* amorphous InGaZnO_x (In/Ga/Zn molar ratio 4/2/3), Zn atom (bonded to 4 O; 3.65 Å from the defect) at an O vacancy (charge +2; the missing O was bonded to 2 In, 1 Ga and 1 Zn; nearest metals In at 2.0 Å, Zn at 2.3 Å, Ga at 2.3 Å, In at 2.7 Å and In at 3.4 Å): DFT-r2SCAN (remark: not checked against measurements; a learned potential made the glass; the structure isn't a minimum in HSE06; without the cell's charged background, about 0.2 eV higher per unit of positive charge; with the core hole its sign may differ) initial-state contribution to the Zn 1s binding energy shift from the average over Zn atoms in the defect-free film 0.15 eV, change in the atom's initial-state Zn 1s binding energy on introducing the defect 0.02 eV
* a-InGaZnO4 (low density, 4.75 g/cc), Zn atom (bonded to 4 O; 3.62 Å from the defect) at an O vacancy (charge 0; the missing O was bonded to 2 In and 1 Zn; nearest metals In at 2.1 Å, In at 2.2 Å, Zn at 2.5 Å, Zn at 2.8 Å and Zn at 3.6 Å): DFT-r2SCAN (remark: not checked against measurements; a learned potential made the glass; with the core hole its sign may differ) initial-state contribution to the Zn 1s binding energy shift from the average over Zn atoms in the defect-free film 0.07 eV, change in the atom's initial-state Zn 1s binding energy on introducing the defect -0.01 eV